MgZnSn2Se3Te [Cm]
functional: DFT-HSE06
ΔH_f: -0.61 eV/atom